## BaSrTe4O12 (Amm2)
PBEsol+D3 results
remark: doubtful: it includes the strain energy of another functional's geometry
energy of mixing from BaTe2O6 and SrTe2O6 in the Cmcm structure: 1.672 meV/atom